First-principles data

zinc-blende ZnSe in F-43m, In on Zn's site, in its lowest form at each charge; r²SCAN (remark: not checked against measurements); isotropic elastic dipole in charge state +1 with the Fermi level at the VBM (positive for lattice expansion): 6.1 eV
wurtzite BeO, B_Be defect, net spin 1 μB at charge -2 and 0 μB at charge -3, in a metastable form at charge -2; HISS (remark: one charge is never the lowest (negative U); this method missed its lab check); (-3/-2) defect level above the top of the valence band: 8.70 eV; (-3/-2) defect level below the bottom of the conduction band: 2.14 eV
aqueous conversion of [Pt(C2H6NO)(H2O)2]⁺ (square planar, singlet, ligand bound by 1 alcohol O and 1 amine N) to [Pt(C2H7NO)(OH)(H2O)2]⁺ (square planar, singlet, ligand bound by 1 amine N, protonated at alcohol O), balanced by liquid water; ligand, in any protonation state: ethanolamine; LC-ωPBE-D3(BJ)/SMD//B3LYP-D4 with no outer waters (remark: not checked against measurements); ΔG⦵ at 25 °C: 14.4 kJ/mol
Ti45Si30O25 in the amorphous state, melt-quenched; LDA on PBEsol geometries (remark: a learned potential made the glass); electronic DOS N(ε_F) per atom: 0.59 states/(eV atom)
N2OSi2 in No. 36, Bi_Si defect, charge -2, spin 1/2, about C1 symmetry; PBEsol on HSE06 geometries (remark: this charge is never the stable one); sum of Bi atomic spin populations: 0.51 electrons; sum of N atomic spin populations: 0.32 electrons; sum of O atomic spin populations: 0.11 electrons; sum of Si atomic spin populations: 0.06 electrons
hexagonal La2O3, Co_La defect, net spin 2 μB at charge -2 and 1 μB at charge -3; HISS (remark: it has rearranged away from the named sites; a lower electronic state was found; the host also self-traps holes; such values missed their lab check); PL FWHM (0 K, hole capture, initial charge -3): 0.49 eV
monoclinic HfO2, S_O–C_O, charge -1, spin 1/2, on the O site with 4 Hf at a mean 2.20 Å and the O site with 3 Hf at a mean 2.08 Å, about C1 symmetry, nucleus: O with 4 Hf at 2.12 to 2.31 Å, 2.76 Å from the atom with the most spin; r²SCAN on HSE06 geometries (remark: this charge is never the stable one); ¹⁷O quadrupole coupling constant: -0.90 MHz; integrated spin magnetization in the atom's Voronoi volume: 0.011 electrons
ruthenium silicide (RuSi) in No. 221, in shear on (001) along [100], other stresses relaxed; r²SCAN; strain normal to the shear plane at 1.4% shear strain: 0.0 %; strain normal to the shear plane at 3.5% shear strain: 0.0 %; strain normal to the shear plane at 7% shear strain: 0.1 %; strain normal to the shear plane at 10.5% shear strain: 0.3 %